Calculated properties

Formula	Symmetry	System	Method	Remark	Result
GaSbTe3	R3m	-	rev-vdW-DF2	-	D(E) averaged from about 0.2 eV below to about 0.2 eV above E_F 0.344 states/eV per atom
YInGa4N6	Cm	-	r²SCAN	doubtful: it includes the strain energy of another functional's geometry	heat of formation -0.69 eV per atom
NaSb2NbO6	P4mm	-	PBE+D3(BJ)	-	m_e* 0.58 m0
LuCdGe	P6_3mc	-	GGA-PBEsol	-	D(E) averaged from about 0.2 eV below to about 0.2 eV above E_F 0.366 states/eV per atom
GaAl2B2As5	Imm2	-3% uniaxial strain along [100]	r²SCAN	-	longest As–X distance (X = first-shell neighbor) 2.401 Å; average transverse strain 0.547 %
TiCrAlC	P3m1	-3% uniaxial strain along [0001]	GGA-PBEsol	-	cell volume per atom 11.9 Å³/atom
HfVTiN3	P3m1	-	PET-OMat-S (machine-learned potential)	-	stiffness matrix element C44 169.8 GPa; Poisson's ratio from the Hill-averaged bulk and shear moduli 0.258; polycrystalline longitudinal sound velocity 6.944 km/s; S-wave velocity of the polycrystalline material 3.965 km/s; Debye temperature derived from elastic moduli 606.4 K
SiCO4	Cmmm	at 2 GPa	GW (G0W0 from PBE)	-	calculated electronic band gap 3.74 eV